We ran r2SCAN+rVV10 on Pb2ZrTiO6 (110) [perovskite (100)] covered by Ba2SnO4 (001) and found that its work of separation is 2.69 J/m², its shortest distance across is 1.97 Å and its interface dipole is -1.95 eV.
We ran r2SCAN+rVV10 on Sc2O3 (100) covered by PbS (100) and found that its work of separation is 1.18 J/m², its shortest distance across is 2.21 Å and its interface dipole is 1.35 eV.
We ran r2SCAN+rVV10 on Fm-3m Al(111) on Cmcm CrB(111) and found that its work of separation is 3.04 J/m², its shortest distance across is 2.08 Å and its contact potential is -1.02 eV.
When AlGa3N4 (010) [wurtzite (11-20)] covered by K (100) is calculated with r2SCAN+rVV10 (remark: this method failed a lab check: work of separation), the work of separation is 0.641 J/m².
When the interface between Pt (001) and LiCl (110) (rock salt structure) is calculated with r2SCAN+rVV10 (remark: this method failed a lab check: a work of adhesion's change between two substrates), the work of separation is 0.780 J/m², the work of adhesion (at most twice the metal's surface energy) is 0.776 J/m² and the contact angle is 134 degrees.
When V3B4 (001) covered by Na (100) is calculated with r2SCAN+rVV10, the work of separation is 1.06 J/m², the shortest distance across is 2.90 Å and the contact potential is -1.41 eV.
We ran r2SCAN+rVV10 on Pa-3 RuSe2(100) on Pm-3m BaSnO3(100) and found that its work of separation is 0.838 J/m², its shortest distance across is 2.73 Å and its interface dipole is -0.743 eV.
When ZnSiAs2 (110) covered by Ti2AlN (0001), lattice match 2 is calculated with r2SCAN+rVV10 (remark: this method failed a lab check: work of separation), the work of separation is 3.23 J/m².
When the interface between Ag (111) and Sr-terminated SrZrO3 (010) (orthorhombic perovskite structure) is calculated with r2SCAN+rVV10 (remark: this method failed a lab check: a work of adhesion's change between two substrates), the work of separation is 0.710 J/m², the work of adhesion (at most twice the metal's surface energy) is 0.715 J/m² and the contact angle is 115 degrees.
We ran r2SCAN+rVV10 on HoTe (100) covered by TaB (010) and found that its work of separation is 2.37 J/m², its shortest distance across is 2.75 Å and its contact potential is 1.12 eV.
When Mg (0001) covered by TmAu (111) is calculated with r2SCAN+rVV10, the work of separation is 2.00 J/m², the shortest distance across is 2.64 Å and the contact potential is 0.000709 eV.
When HfSe3 (001) covered by SrBi2Ta2O9 (100), lattice match 2 is calculated with r2SCAN+rVV10, the work of separation is 0.286 J/m², the shortest distance across is 3.04 Å and the interface dipole is 0.529 eV.
When HfS2 (0001) covered by Zn2SnO4 (101) [spinel (111)] is calculated with r2SCAN+rVV10, the work of separation is 0.395 J/m², the shortest distance across is 2.19 Å and the interface dipole is 1.45 eV.
When CdTe (110) covered by Ti (10-10) is calculated with r2SCAN+rVV10 (remark: this method failed a lab check: work of separation), the work of separation is 1.98 J/m².
We ran r2SCAN+rVV10 on Ge (110) covered by ErAuSn (110) and found that its work of separation is 1.99 J/m², its shortest distance across is 2.57 Å and its interface dipole is -0.648 eV.
When CaCd2P2 (0001) covered by Ni2Si (101) is calculated with r2SCAN+rVV10 (remark: this method failed a lab check: work of separation), the work of separation is 1.66 J/m².
When TlInSe2 (100) covered by SnSe (100) [Pnma] is calculated with r2SCAN+rVV10, the work of separation is 0.268 J/m², the shortest distance across is 3.37 Å and the interface dipole is -0.162 eV.
When P-6m2 NbN(10-10) on Pnna GeAsSe(001) is calculated with r2SCAN+rVV10 (remark: this method failed a lab check: work of separation), the work of separation is 0.322 J/m².
When Cu3Sn (001) covered by Sr2Ru3O10 (100) is calculated with r2SCAN+rVV10, the work of separation is 1.33 J/m², the shortest distance across is 1.97 Å and the contact potential is -0.569 eV.
We ran r2SCAN+rVV10 on rhombohedral MoS2 (0001) covered by SmSF (001) and found that its work of separation is 0.298 J/m², its shortest distance across is 3.48 Å and its interface dipole is -0.105 eV.
We ran r2SCAN+rVV10 on rhombohedral Al2O3 (01-12) covered by SiO2 (001) [I-42d] and found that its work of separation is 3.30 J/m², its shortest distance across is 1.67 Å and its interface dipole is 2.15 eV.
When hexagonal CdS (10-10) covered by ThNiSn (100), lattice match 2 is calculated with r2SCAN+rVV10, the work of separation is 1.22 J/m², the shortest distance across is 2.19 Å and the interface dipole is -1.06 eV.
When hexagonal BN (0001) covered by MgGeP2 (101) is calculated with r2SCAN+rVV10, the work of separation is 0.355 J/m², the shortest distance across is 2.66 Å and the interface dipole is 0.980 eV.
When R-3 La4Ti3O12(0001) on R-3m Al4C3(0001) is calculated with r2SCAN+rVV10, the work of separation is 1.31 J/m², the shortest distance across is 2.05 Å and the interface dipole is -1.56 eV.